Calculated properties

| Crystal | System | Theory | Remark | Result |
|---|---|---|---|---|
| reaction between adsorbed cyclo[C(C(CH2)(CH3))CHCHC(CH3)(O)CHCH] and adsorbed O that yields adsorbed cyclo[C(C(CH)(CH3))CHCHC(CH3)(O)CHCH] and OH on Ru(10-11) | - | harmonic transition-state theory on r2SCAN+rVV10//rev-vdW-DF2 | the same calculation in rev-vdW-DF2 missed its lab check on barriers | 200 °C forward rate constant per site at unit coverages, log10(k/s⁻¹) -2.7; 300 °C forward rate constant per site at unit coverages, log10(k/s⁻¹) 0.2; 400 °C forward rate constant per site at unit coverages, log10(k/s⁻¹) 2.2; 300 °C reverse rate constant per site at unit coverages, log10(k/s⁻¹) 2.3 |
| SiCl3* dissociation to SiCl2* + Cl* at the (0001) surface of cobalt | - | harmonic transition-state theory on optB88-vdW//rev-vdW-DF2 | the same calculation in rev-vdW-DF2 missed its lab check on barriers | log10(k_1/s⁻¹), forward step, T = 200 °C 11.5; log10(k_1/s⁻¹), forward step, T = 300 °C 11.7; log10(k_1/s⁻¹), forward step, T = 400 °C 11.8; 300 °C reverse rate constant per site at unit coverages, log10(k/s⁻¹) 6.8 |
| SiIN(CH3)2* dissociation to N(CH3)2* and SiI* on the silicon-terminated (021) surface of C49-phase TiSi2 (a < c < b setting) | - | harmonic transition-state theory on rev-vdW-DF2 | this method missed its lab check on barriers | log10(k_1/s⁻¹), forward step, T = 200 °C 10.7; log10(k_1/s⁻¹), forward step, T = 300 °C 11.1; log10(k_1/s⁻¹), forward step, T = 400 °C 11.5; 300 °C reverse rate constant per site at unit coverages, log10(k/s⁻¹) 7.3 |
| elementary step Rh(cyclo[C(CHCH3)CHCHCHCH])(CHD)* → Rh(CHD)* + cyclo[C(CHCH3)CHCHCHCH]* over Rh(211) | chd: 1,3-cyclohexadiene | harmonic transition-state theory on rev-vdW-DF2 | this method missed its lab check on barriers | log10(k_1/s⁻¹), forward step, T = 200 °C 9.0; log10(k_1/s⁻¹), forward step, T = 300 °C 9.6; log10(k_1/s⁻¹), forward step, T = 400 °C 10.0; 300 °C reverse rate constant per site at unit coverages, log10(k/s⁻¹) 3.7 |
| CoI* + * → Co* + I* on Si-terminated CoSi2(111), with * a surface site | - | harmonic transition-state theory on RPBE//rev-vdW-DF2 | - | log10(k_1/s⁻¹), forward step, T = 200 °C 7.9; log10(k_1/s⁻¹), forward step, T = 300 °C 8.6; log10(k_1/s⁻¹), forward step, T = 400 °C 9.1; 300 °C reverse rate constant per site at unit coverages, log10(k/s⁻¹) 8.6 |
| CH3NH2* dissociation to CH2NH2* + H* at the (321) surface of molybdenum | - | harmonic transition-state theory on rev-vdW-DF2 | this method missed its lab check on barriers | log10(k_1/s⁻¹), forward step, T = 200 °C 7.0; log10(k_1/s⁻¹), forward step, T = 300 °C 7.8; log10(k_1/s⁻¹), forward step, T = 400 °C 8.4; 300 °C reverse rate constant per site at unit coverages, log10(k/s⁻¹) 1.1; base-10 logarithm of the reactive sticking coefficient at 300 °C 0.0 |
| elementary step Ta(NH2)(HI)I(ad) → Ta(NH2)I(ad) + HI(ad) on ε-TaN(10-11) terminated by N atoms | - | harmonic transition-state theory on rev-vdW-DF2 | this method missed its lab check on barriers; only an estimate, as no saddle converged | log10(k_1/s⁻¹), forward step, T = 200 °C 9.8; log10(k_1/s⁻¹), forward step, T = 300 °C 10.3; log10(k_1/s⁻¹), forward step, T = 400 °C 10.7; 300 °C reverse rate constant per site at unit coverages, log10(k/s⁻¹) 6.7 |
| bond scission in SiIOH* yielding SiOH* + I* on hexagonal MoSi2(10-11) terminated by Si atoms | - | harmonic transition-state theory on RPBE//rev-vdW-DF2 | the saddle has no imaginary mode on a rigid slab; the barrier may be too low, as DFT didn't follow the whole path | log10(k_1/s⁻¹), forward step, T = 200 °C 10.4; log10(k_1/s⁻¹), forward step, T = 300 °C 11.0; log10(k_1/s⁻¹), forward step, T = 400 °C 11.4 |